DFT results

According to PBEsol ΔSCF on HSE06 geometries, an O atom (bonded to 4 Hf at 2.11 to 2.69 Å; 2.5 Å from the defect's centre; 2.7 Å into the amorphous HfO2 from the interface) at interstitial O (charge 0; 1.8 Å into the amorphous HfO2 from the interface) in a stack of amorphous HfO2 on an amorphous SiO2 substrate (remark: atoms' shifts narrowly missed their lab check; one small model of the interface; includes a wider rearrangement of the stack; atoms move off their sites) has a core-level O 1s binding-energy shift (relative to the same atom without the defect) of 0.21 eV, an initial-state part of the O 1s shift (relative to the same atom without the defect) of 0.18 eV and a final-state (screening) part of the O 1s shift (relative to the same atom without the defect) of 0.03 eV.
According to r2SCAN ΔSCF on r2SCAN+rVV10 geometries, an O atom (bonded to H and C, and to La of the surface; donating an H bond to O) of intact adsorbed HCOOH on hydroxylated hexagonal La2O3(0001) surface at a coverage of 10.0 OH nm⁻² (surface coverage 0.83 nm⁻²) (remark: not checked against measurements; one of several forms of this termination; the surface is metastable, as it has a lower form; at best metastable, as a reacted form is lower; a bond of the surface opens; a little less sure, as it converged slowly) has a core-level O 1s binding-energy shift (relative to O bonded to H and C in gaseous HCOOH) of -4.79 eV and a final-state (screening) part of the O 1s shift (relative to O bonded to H and C in gaseous HCOOH) of -2.21 eV.
According to r2SCAN ΔSCF, an O atom (of a hydroxyl; neighbours Ga at 1.84 Å (which has 4 O), In at 2.15 Å (6 O); H at 0.987 Å; 0.99 Å from the defect) at interstitial H (charge +1; as a hydroxyl; nearest metals Ga at 2.2 Å, Ga at 2.5 Å, In at 2.6 Å, Ga at 2.8 Å and Ga at 3.0 Å) in amorphous oxide of In and Ga in the atomic ratio 1:5 (remark: a learned potential made the glass; without the cell's charged background, about 0.2 eV higher per unit of positive charge) has a core-level O 1s binding-energy shift (relative to its element's mean in the defect-free film) of 1.40 eV.
According to LAK ΔSCF on r2SCAN geometries, an O atom (neighbours Zn at 2.03 Å (which has 4 O), Zn at 2.14 Å (4 O), In at 2.16 Å (5 O), In at 2.18 Å (6 O); 2.6 Å from the defect) at an O vacancy holding one H (charge -1; as H on metal; the missing O was bonded to 3 In and 1 Zn; nearest metals In at 2.1 Å, In at 2.1 Å, In at 2.4 Å, Zn at 2.4 Å and Zn at 3.0 Å) in InGaZnO4 (amorphous) (remark: not checked against measurements; a learned potential made the glass; it may ionize in a larger cell; metals trap two of the electrons, and in HSE06 such forms are almost never as stable as charge +1; without the cell's charged background, about 0.2 eV higher per unit of positive charge) has a core-level O 1s binding-energy shift (relative to its element's mean in the defect-free film) of -0.87 eV.
According to PBEsol ΔSCF on r2SCAN+rVV10 geometries, an O atom (bonded to C and Si of the surface) of adsorbed atomic O on (000-1)-oriented 4H-SiC with all top-layer C atoms capped 1:1 by H (surface coverage 1.02 nm⁻²) (remark: not checked against measurements; at best metastable, as a reacted form is lower; a bond of the surface opens) has a core-level O 1s binding-energy shift (relative to O bonded to 2 H in gaseous H2O) of -5.13 eV.
At the LAK ΔSCF on r2SCAN geometries level, an O atom (of a hydroxyl; neighbours In at 2.25 Å (which has 6 O), In at 2.27 Å (6 O), In at 2.28 Å (6 O); H at 0.983 Å; 0.98 Å from the defect) at interstitial H (charge +1; as a hydroxyl; nearest metals In at 2.8 Å, In at 2.9 Å, In at 2.9 Å, In at 3.0 Å and In at 3.0 Å) in amorphous In-Ga-Zn oxide (In:Ga:Zn = 10:1:1) (remark: a learned potential made the glass; includes a lasting rearrangement of the glass; without the cell's charged background, about 0.2 eV higher per unit of positive charge) shows a core-level O 1s binding-energy shift (relative to its element's mean in the defect-free film) of 1.36 eV.
At the r2SCAN ΔSCF on HSE06 geometries level, an O atom (bonded to 1 H at 1.00 Å, 1 Si at 1.70 Å and 1 Hf at 2.26 Å; bonded to the added H; at the SiO2/HfO2 interface nearest the channel's lower face) at interstitial H (charge +1; 0.2 Å into the amorphous SiO2 from the SiO2/HfO2 interface nearest the channel's lower face) in a stack of HfO2/SiO2 bilayer on (110) silicon (remark: atoms' shifts narrowly missed their lab check; one small model of the interface) shows a core-level O 1s binding-energy shift (relative to the same atom without the defect) of 1.94 eV.
According to LAK ΔSCF on r2SCAN geometries, an O atom (neighbours Ga at 1.82 Å (which has 4 O), Ga at 1.85 Å (4 O), Zn at 2.02 Å (5 O)) in amorphous In-Ga-Zn oxide (In:Ga:Zn = 1:4:1) (defect-free, quenched sample 6) (remark: not checked against measurements; a learned potential made the glass) has a core-level O 1s binding-energy shift (relative to its element's mean in the defect-free film) of -0.30 eV.
At the HSE06 ΔSCF on r2SCAN geometries level, substitutional Tc on the Hf site in monoclinic hafnium oxide (space group P2_1/c) (charge +3, atom: O with 1 Tc at 1.80 Å and 2 Hf at 2.27 to 2.32 Å, 1.8 Å from the defect) (remark: such values missed their lab check) shows a core-level O 1s binding-energy shift (relative to the same site in the perfect crystal) of 2.06 eV and a core-level O 1s binding-energy shift (relative to the mean over O's sites in the perfect crystal) of 1.80 eV.
At the r2SCAN ΔSCF level, an O atom (neighbours Ga at 1.88 Å (which has 4 O), Ga at 1.95 Å (3 O), Zn at 2.01 Å (5 O), In at 2.32 Å (5 O); 2.52 Å from the defect) at an O vacancy (charge 0; the missing O was bonded to 2 In, 1 Ga and 1 Zn; nearest metals Zn at 1.5 Å, Ga at 1.7 Å, In at 2.2 Å, In at 2.7 Å and In at 3.2 Å) in amorphous InGaZnO_x (In/Ga/Zn molar ratio 3/2/1) (remark: not checked against measurements; a learned potential made the glass) shows a core-level O 1s binding-energy shift (relative to its element's mean in the defect-free film) of 0.17 eV.
According to HSE06 ΔSCF on r2SCAN+rVV10 geometries, an O atom (bonded to 2 H, and to Zr of the surface; donating an H bond to O) of intact adsorbed H2O on bare, unpassivated (-111) surface of the monoclinic polymorph of ZrO2 (surface coverage 0.75 nm⁻²) (remark: not checked against measurements; at best metastable, as a reacted form is lower) has a core-level O 1s binding-energy shift (relative to O bonded to 2 H in gaseous H2O) of -1.69 eV.
According to RPBE ΔSCF on r2SCAN+rVV10 geometries, an O atom (bonded to C; one of 2 alike) of intact adsorbed dicobalt hexacarbonyl tert-butylacetylene on pristine molybdenum (110) substrate (surface coverage 0.65 nm⁻²) (remark: not checked against measurements; partly dissociated, with a bond stretched by over 18%; a charge-transfer final state, so the main line may lie higher) has a core-level O 1s binding-energy shift (relative to O bonded to C in gaseous CCTBA, after adding the adsorbate-free surface's work function) of -2.32 eV.
At the HSE06 ΔSCF on r2SCAN geometries level, an O atom (neighbours Ga at 1.94 Å (which has 5 O), In at 2.14 Å (6 O), Zn at 2.14 Å (4 O), In at 2.17 Å (6 O); 4.0 Å from the defect) at an O vacancy holding one H (charge +1; as H on metal; the missing O was bonded to 2 Ga and 1 Zn; nearest metals Ga at 1.7 Å, Ga at 1.7 Å, Zn at 2.6 Å, Ga at 3.5 Å and Zn at 3.5 Å) in amorphous In-Ga-Zn oxide (In:Ga:Zn = 2:3:1) (remark: not checked against measurements; a learned potential made the glass; includes a lasting rearrangement of the glass; without the cell's charged background, about 0.2 eV higher per unit of positive charge) shows a core-level O 1s binding-energy shift (relative to its element's mean in the defect-free film) of -0.08 eV.
At the HSE06 ΔSCF on r2SCAN geometries level, an O atom (neighbours Ga at 1.83 Å (which has 4 O), Ga at 1.89 Å (5 O), Ga at 2.01 Å (6 O)) in Ga2O3 (amorphous) (defect-free, melt-quenched sample 6) (remark: not checked against measurements; a learned potential made the glass) shows a core-level O 1s binding-energy shift (relative to its element's mean in the defect-free film) of -0.05 eV.
At the HSE06 ΔSCF on r2SCAN geometries level, an O atom (neighbours Ga at 1.95 Å (which has 5 O), Ga at 1.99 Å (6 O), In at 2.13 Å (6 O), Ga at 2.34 Å (5 O); 2.4 Å from the defect) at interstitial H (charge -1; as H on metal; nearest metals Ga at 1.7 Å, Ga at 1.9 Å, In at 3.3 Å, Ga at 3.4 Å and Ga at 3.4 Å) in amorphous oxide of In and Ga in the atomic ratio 1:2 (remark: not checked against measurements; a learned potential made the glass; usually not the lowest form at this charge; without the cell's charged background, about 0.2 eV higher per unit of positive charge) shows a core-level O 1s binding-energy shift (relative to its element's mean in the defect-free film) of -0.93 eV.
According to r2SCAN ΔSCF on r2SCAN+rVV10 geometries, an O atom (in C4FeO4; bonded to C; one of 4 alike) of the adsorbed product of the step Fe(CO)5 → Fe(CO)4* + CO on Si3N4(0001) (β phase, NH2: 6.0 nm⁻², NH: 6.0 nm⁻²) (surface coverage 0.67 nm⁻²) (remark: not checked against measurements; the product may have lower forms; less sure, as electrons probably drifted into a level that the hole pulls down) has a core-level O 1s binding-energy shift (relative to O bonded to C in gaseous Fe(CO)5, a mean over 5 such atoms) of -3.00 eV and a final-state (screening) part of the O 1s shift (relative to O bonded to C in gaseous Fe(CO)5, a mean over 5 such atoms) of -1.18 eV.